DFT results

## Ni5Ga3 on SiGe(001)
DFT (r2SCAN) results
specific interface energy γ<sub>i</sub>: 0.35 J/m^2